Compound	Case	Functional	Mean r(Al–Cl) [Å]	Mean r(Al–O) [Å]	Shortest intermolecular Cl···C distance [Å]	Shortest intermolecular Cl···H distance [Å]	Nearest Cl–Cl distance between neighbouring molecules [Å]	Shortest intermolecular Cl···Al distance [Å]
solid Al3(OMe)3Cl6	molecular solid crystallizing in P21/c, primitive cell containing 4 formula units	rev-vdW-DF2	2.117	1.825	3.31	2.84	3.59	3.81